[LDA] zinc blende GaN with O on 6.25% of the anion sites and compensating vacancies on 2.08% of the cation sites, stress-free, Ga47N45O3 cell (remark: the same calculation in HSE06 missed its lab check): computed band gap (counting any defect levels) = 1.32 eV
[HSE06 on r²SCAN geometries] amorphous InGaZnO4, O atom (bonded to 1 Ga and 3 Zn; 3.69 Å from the defect) at interstitial H (charge +1; as a hydroxyl; nearest metals Zn at 2.2 Å, Ga at 2.4 Å, In at 2.7 Å, Ga at 2.8 Å and In at 2.9 Å) (remark: such values missed their lab check; a learned potential made the glass): quadrupole coupling C_Q of ¹⁷O = -1.51 MHz
[rev-vdW-DF2 on r²SCAN+rVV10 geometries] densified amorphous SiO2, reaction Si-O + H2O → Si-OH + H-O of one molecule with one Si-O bond, at one 1.64 Å bond picked for a low product, with the attacked Si bonded to 4 O, and the leaving O to 2 Si at an angle of 123° to the bond (remark: the same calculation in r2SCAN+rVV10 missed its lab check on reaction energies; the glass is a bond-switching model): reaction energy (from the free gas and the empty glass, negative if favourable) = -0.57 eV
[transition-state theory on r²SCAN+rVV10] OH-terminated disordered RuO2 layer on Ru(0001) at 3.8 OH/nm², modelling native ruthenium oxide, butylphosphonic acid adsorbed, 1.57 nm² cell, gas at 10 Pa (remark: not checked against measurements; a lower, reacted state exists; one patch of a glass that a learned potential made): log10 of the equilibrium fractional coverage by the intact molecule, ignoring reactions (250 °C) = 0.0
[optB88-vdW//rev-vdW-DF2] surface reaction CH3CHO* + O* ⟶ CH3CO* + OH* on the Mo(110) slab (remark: the same calculation in rev-vdW-DF2 missed its lab check; a lower path, on which other bonds change too, may exist): activation barrier from the separately adsorbed reactants = 1.58 eV
[HSE06 ΔSCF on r²SCAN+rVV10 geometries] monoclinic HfO2(-111) hydroxylated to 2.3 bridged and 2.3 terminal OH groups/nm², O atom (bonded to C; accepting an H bond from O; one of 2 alike) of intact adsorbed W(CO)6, coverage 0.76 per nm² (remark: its lab check passed, but had no case like this; a bond of the surface opens): core-level O 1s binding energy (from the vacuum level of the adsorbate-free surface, calibrated to one measured line) = 538.34 eV, core-level O 1s binding-energy shift (relative to the substrate's own line) = 3.15 eV
[r²SCAN+rVV10//rev-vdW-DF2] conversion of the ring species cyclo[C(O)CCHCHCHCHCHCH]* to cyclo[C(O)CCCHCHCHCHCH]* with release of H* onto Cu(111) (remark: the same calculation in rev-vdW-DF2 missed its lab check): activation barrier from the adsorbed reactant = 1.46 eV
[RPBE] a single Pt adatom on Co(0001), unreacted with the surface (remark: the same calculation in r2SCAN+rVV10 missed its lab check): binding energy against the free atom (positive if bound) = 4.40 eV
[PBE0-D3(BJ)//ωB97X-D3(BJ)] the reactant complex of the gas-phase oxidative addition RhCl(CO)2 + Si2H6 → Rh(SiH3)2Cl(CO)2, singlet (remark: not checked against measurements): enthalpy at 298 K relative to the separated reactants = -92.2 kJ/mol
[transition-state theory on rev-vdW-DF2//r²SCAN+rVV10 (no better than guessing on published processes)] bare Cu(111) vs. methylated amorphous SiO2 standing in for SiOCH, σ(Si-CH3) = 2.8 nm⁻², σ(OH) = 1.4 nm⁻², initial uptake of bis(cyclopentadienyl)cobalt after the inhibitor acetic acid (100 Pa; a layer with a one-molecule gap in each cell wherever it stays, which leaves SiOCH with none), precursor at 10 Pa (remark: this method missed its lab check on sticking probabilities; first steps on ideal surfaces, not a film's selectivity; one patch of a glass that a learned potential made; the slab may have a lower form; this approach missed its lab check on selectivity; uptake on Cu(111) is rough): log10 of the uptake rate on Cu(111) over that on SiOCH (150 °C) = -6.2, log10 of the uptake rate on Cu(111) over that on SiOCH (250 °C) = -6.1, log10 of the uptake rate on Cu(111) over that on SiOCH (350 °C) = 5.4
[r²SCAN+rVV10//rev-vdW-DF2] surface reaction CH3C(C)CC(CH3)CHO* + O* ⟶ CH3C(C)CC(CH3)CO* + OH* on the Ru(10-11) slab (remark: the same calculation in rev-vdW-DF2 missed its lab check; a lower path, on which other bonds change too, may exist): activation barrier from the separately adsorbed reactants = 1.55 eV
[scalar-relativistic r²SCAN] Zr–Lu pair (neutral atoms, isolated), lowest electronic state found, the interaction energy over the bare nuclei's repulsion (remark: not checked against measurements): screening function (0.8 Å apart) = 0.0112, screening function (0.9 Å apart) = 0.00765, screening function (1 Å apart) = 0.00522
[ωB97X-D3(BJ)] gaseous VO2, name: vanadium dioxide: Hirshfeld charge on the V atom = 0.81 e, Hirshfeld charge on each O atom = -0.41 e, Hirshfeld spin population on the V atom = 1.02, Hirshfeld spin population on each O atom = -0.01
[scalar-relativistic r²SCAN] Sc–Ba pair (neutral atoms, isolated), lowest electronic state found, head-on collision, by centre-of-mass energy (remark: not checked against measurements): distance of closest approach (at 1000 eV) = 0.612 Å, distance of closest approach (at 3000 eV) = 0.4277 Å
[r²SCAN+rVV10 with HSE06 band edges] α-germanium(II) telluride (R3m), Co interstitial, in the growth that favours it most, with chemical potentials relative to the elements of -0.57 eV for Co (remark: a lower state may be missing; the defect may not keep this charge in a larger cell; not checked against measurements): formation energy with Fermi level at valence band top (charge -2) = 3.22 eV
[PBEsol] rutile TiO2 supercell (16 formula units) containing 1 oxygen vacancy and 2 Al substituting for Ti, lowest arrangement found, (101) film strained 50% of the way to the lattice of SnO2, space group P1, the ideal rutile cell's axes, single domain at 0 K and fixed strain (remark: the same calculation in r2SCAN+rVV10 missed its lab check; the rutile cell can't hold a distortion that may lower it; for one orientation of the dopants; seems to include a switch that may be irreversible; the cell is polar, so this may be a frozen ferroelectric's response; r2SCAN+rVV10 missed a lab check of how strain shifts anatase's soft mode; undoped rutile TiO2 comes out much too soft): polarization induced by 1 MV/cm (normal to the film, in the softer sense) = 33.20 μC/cm², energy density stored at 1 MV/cm (normal to the film, in the softer sense) = 4.84 J/cm³
[rev-vdW-DF2] layer of CHC adsorbed on the nitrogen-terminated (10-11) face of epsilon-TaN, 1.12 nm² cell (remark: not checked against measurements; at best metastable in rev-vdW-DF2): mean formation energy per adsorbate (8.9 per nm², against CH4(g) and H2(g)) = 3.37 eV, mean formation energy per adsorbate (10.7 per nm², against CH4(g) and H2(g)) = 3.57 eV
[LDA] Ca-Mo co-doped m-ZrO2 (P21/c), 3.12 cat% Ca and 3.12 cat% Mo, stress-free, one quasi-random Zr30CaMoO64 cell (remark: not checked against measurements): shortest edge of the pseudocubic cell = 5.086 Å, middle edge of the pseudocubic cell = 5.184 Å, longest edge of the pseudocubic cell = 5.231 Å
[r2SCAN] indium zinc oxide (amorphous, 1 In per 1 Zn), 11 O atoms (those within 4 Å of the defect) at an O vacancy (charge 0; the missing O was bonded to 2 In and 1 Zn; nearest metals Zn at 1.7 Å, In at 1.7 Å, In at 2.1 Å, In at 3.2 Å and In at 3.4 Å) (remark: not checked against measurements; a learned potential made the glass): mean initial-state O 1s binding-energy shift (relative to the same atoms without the defect) = 0.10 eV
[RPBE//r²SCAN+rVV10] GaF3 (bulk) (R-3c), etch reaction GaF3(s) + 2 CH4(g) → GaF(CH3)2(g) + 2 HF(g) (remark: only r2SCAN+rVV10 has a lab check's verdict): overall reaction energy per atom removed = 2.65 eV
[PBE0-D3(BJ)//ωB97X-D3(BJ)] the gas-phase dissociative electron attachment e⁻ + EtCOMe → CH3CH2CO + CH3⁻, parent molecule: 2-butanone (remark: not checked against measurements): thermochemical threshold energy at 0 K = 3.60 eV
[scalar-relativistic r²SCAN] Fe–Sr pair (neutral atoms, isolated), lowest electronic state found, positive if the Sr end is positive: dipole moment (1.2 Å apart) = -0.17 D, dipole moment (1.3 Å apart) = 0.22 D, dipole moment (1.4 Å apart) = 0.73 D, dipole moment (1.5 Å apart) = 4.57 D, dipole moment (1.6 Å apart) = 4.69 D, dipole moment (1.8 Å apart) = 5.03 D
[rev-vdW-DF2] cyclo[CH2CH2CH2CHCH] adsorbed on Al-terminated γ-TiAl(110): longest C-C bond length within the adsorbate = 1.55 Å
[HSE06-D3//r²SCAN+rVV10] atomic H adsorbed on hydroxylated monoclinic ZrO2(-111), with 4.5 bridging OH per nm², coverage 0.75 per nm² (remark: not checked against measurements; a bond of the surface opens): adsorption energy (negative if bound) = -1.13 eV, adsorption energy (against half a free H2 molecule) = 1.14 eV
[PBEsol ΔSCF on r²SCAN+rVV10 geometries] adsorbate-free W (110) facet, Hf atom (in Cl3Hf; bonded to 3 Cl, and to 4 W of the surface) of the adsorbed product of the step HfCl4 → HfCl3* + Cl*, coverage 0.88 per nm² (remark: its lab check passed, but had no case like this; its calibration, in a metal, may not carry over; the product may have lower forms; less sure for a transition metal in a compound): core-level Hf 4f7/2 binding energy (from the Fermi level, calibrated to one measured line) = 15.25 eV
[optB86b-vdW on r²SCAN geometries] TiSi2 (Fddd), La on Si's site (remark: not checked against measurements; may not be converged with the cell's size): solution energy (against bulk La and bulk Si) = 2.94 eV
[DD-r²SCAN] monoclinic gallium sesquioxide, Ag at the Ga position, on the Ga site with 6 O neighbours at a mean 2.00 Å, net spin 1 μB at charge -1 and 0 μB at charge -2 (remark: the host also self-traps holes; such barriers missed their lab check, and real ones can be far lower): Marcus capture barrier (hole capture at charge -2) = 1.41 eV
[optB88-vdW//rev-vdW-DF2] the reaction CH3CCH* → CH3CC* + H* on Si-terminated NiSi2(111) (remark: not checked against measurements): reaction energy (each species adsorbed separately) = 0.69 eV
[PBEsol ΔSCF on r²SCAN+rVV10 geometries] β-Si3N4 (0001) surface without adsorbates, C atom (in C2H5; bonded to 3 H and C) of reacted ZnEt2 (split into C2H5Zn (on N and Si) and C2H5 (on Si)), coverage 0.67 per nm² (remark: its lab check passed, but had no case like this; the surface is metastable, as it has a lower form; other products may be lower): core-level C 1s binding energy (from the vacuum level of the adsorbate-free surface, calibrated to one measured line) = 289.80 eV
[HSE06 (partly with r²SCAN force constants) + T-matrix and Boltzmann transport] 3C-carborundum, Fe interstitial, charge +2, no free-carrier scattering, 1e20 defects/cm³ (remark: the same calculation in r2SCAN missed its lab check on dopants that give free carriers; the defect's scattering is probably a little low; may not be converged in the phonon mesh): lattice thermal conductivity at 200 K = 388 W/(m K), lattice thermal conductivity at 400 K = 207 W/(m K), lattice thermal conductivity at 600 K = 146 W/(m K)
[LAK ΔSCF on r²SCAN geometries] gallium zinc oxide (amorphous, 1 Ga per 1 Zn), O atom (neighbours Ga at 1.88 Å (which has 4 O), Ga at 1.91 Å (4 O), Zn at 2.13 Å (4 O), Zn at 2.28 Å (4 O); 2.75 Å from the defect) at interstitial H (charge -1; as H on metal; nearest metals Zn at 1.6 Å, Ga at 2.6 Å, Zn at 2.6 Å, Zn at 3.0 Å and Ga at 3.1 Å) (remark: not checked against measurements; a learned potential made the glass; usually not the lowest form at this charge; without the cell's charged background, about 0.2 eV higher per unit of positive charge): core-level O 1s binding-energy shift (relative to its element's mean in the defect-free film) = -0.16 eV
[PBEsol] CoSi2 (cobalt disilicide) (Fm-3m), vanadium at the Si position (remark: not checked against measurements): formation energy relative to that of V's most stable site (extreme Co-rich limit, where a native defect costs no energy) = 0.88 eV, formation energy relative to that of V's most stable site (extreme Si-rich limit, where a native defect costs no energy) = 1.31 eV, formation energy relative to that of V's most stable site (chemical potentials midway between their two extremes) = 1.10 eV